formula & symmetry & method & result \\
\hline
tetragonal Fe1 Ni2 Pt6 & P4$_{2}$/mnm, #136 & r2SCAN meta-GGA & shortest Fe–Pt bond length 2.61 Å; shortest Ni–Pt bond length 2.62 Å \\
cubic Al4 Ir4 Sr3 & I$\bar{4}$3m, #217 & r2SCAN meta-GGA & shortest Ir–Al bond length 2.44 Å; shortest Sr–Al bond length 3.18 Å \\
LiTlTiTe3 & P21/m & r2SCAN+rVV10 & shortest Li–Te bond length 2.68 Å; shortest Ti–Te bond length 2.72 Å; shortest Tl–Te bond length 3.39 Å \\
orthorhombic Cu1 Rh1 & Pmmn, #59 & r2SCAN meta-GGA & shortest Rh–Cu bond length 2.60 Å \\